First-principles data

When TaC (phase not stated) is measured, the mean surface energy is 1.29 J/m² (1373 K).
Task: estimate the LDA result for rock-salt tantalum(IV) carbide (001) (11.1 Å thick) (remark: doubtful: it includes the strain energy of another functional's geometry).
Answer: surface energy 2.05 J/m²

Task: estimate the LDA+U result for LiMnF4 (010) (space group P21/c, no. 14) (9.3 Å thick) (remark: doubtful: it includes the strain energy of another functional's geometry).
Answer: surface energy 0.66 J/m²

Task: estimate the MACE-MPA-0 (machine-learned potential) result for MgPt4Pd4 (110) (space group I4/mmm, no. 139) (11.8 Å thick).
Answer: surface energy 1.78 J/m²

Task: estimate the PBEsol result for Ti2Pt3 (001) (space group Cmcm, no. 63) (4.6 Å thick).
Answer: surface energy 1.75 J/m²

Task: estimate the HSE12 result for the (100) surface of CaPt2AlSi (space group P4/nmm) (12.4 Å film) (remark: doubtful: it includes the strain energy of another functional's geometry).
Answer: surface energy 1.11 J/m²

Q: What does MACE-MPA-0 (machine-learned potential) give for AuCu2 (001) (space group I41/amd, no. 141) (17.2 Å thick)?
A: The surface energy is 0.88 J/m².

Task: estimate the HISS+SOC result for Ca2LaBiO6 (11-20) (space group R-3, no. 148) (9.0 Å thick) (remark: doubtful: it includes the strain energy of another functional's geometry).
Answer: surface energy 0.98 J/m²

Q: What does r2SCAN+D3(BJ)+SOC give for Au3In2Bi2 (001) (space group C2/m, no. 12) (17.2 Å thick) (remark: doubtful: it includes the strain energy of another functional's geometry)?
A: The surface energy is 0.43 J/m².

Q: What does PBEsol+SOC give for FePd2Ni5 (100) (space group I4/mmm, no. 139) (3.6 Å thick)?
A: The surface energy is 2.31 J/m².

Q: What does r²SCAN give for Ti3WRu4 (11-20) (space group R-3m, no. 166) (4.3 Å thick)?
A: The surface energy is 2.38 J/m².

Q: What does MACE-MPA-0 (machine-learned potential) give for Sc4Bi2O (100) (space group I4/mmm, no. 139) (6.4 Å thick)?
A: The surface energy is 0.75 J/m².

Task: estimate the HSE06 result for the (11-20) surface of TiPd4Al3 (space group R-3m) (6.5 Å film) (remark: doubtful: it includes the strain energy of another functional's geometry).
Answer: surface energy 1.42 J/m²

Q: What does PBEsol give for CdAlAsSe (11-20) (space group R3m, no. 160) (4.1 Å thick)?
A: The surface energy is 0.45 J/m².

Task: estimate the LDA result for vanadium digermanide (11-20) (space group P6222, no. 180) (8.7 Å thick) (remark: doubtful: it includes the strain energy of another functional's geometry).
Answer: surface energy 1.59 J/m²

Q: What does PBEsol give for the (100) surface of CaTaIr (space group P4/nmm) (6.7 Å film)?
A: The surface energy is 1.73 J/m².

Task: estimate the HSE06 result for IrNi5Zn6 (010) (space group Cmmm, no. 65) (6.1 Å thick) (remark: doubtful: it includes the strain energy of another functional's geometry).
Answer: surface energy 1.67 J/m²

Q: What does HSE06 give for the (100) surface of SrTe3 (space group P-421m) (11.6 Å film) (remark: doubtful: it includes the strain energy of another functional's geometry)?
A: The surface energy is 0.17 J/m².

Task: estimate the PBEsol result for Pt2NiAg (11-20) (space group R-3m, no. 166) (4.1 Å thick).
Answer: surface energy 2.09 J/m²

Task: estimate the PBEsol result for LaAu2 (110) (space group Imma, no. 74) (7.8 Å thick).
Answer: surface energy 1.10 J/m²

Task: estimate the PET-MAD-S 1.6 (machine-learned potential) result for MoIr8 (100) (space group I4/mmm, no. 139) (12.2 Å thick).
Answer: surface energy 3.09 J/m²

Task: estimate the r²SCAN result for TiRuRhIn (110) (space group F-43m, no. 216) (4.4 Å thick).
Answer: surface energy 1.83 J/m²

Task: estimate the r²SCAN result for La2BiS (11-20) (space group R-3m, no. 166) (10.9 Å thick).
Answer: surface energy 0.88 J/m²

Task: estimate the HSE06 result for calcium dioxide (001) (space group Immm, no. 71) (6.8 Å thick).
Answer: surface energy 0.74 J/m²

Task: estimate the N12 result for Mg4Cu2Zn (0001) (space group R-3m, no. 166) (14.1 Å thick).
Answer: surface energy 1.04 J/m²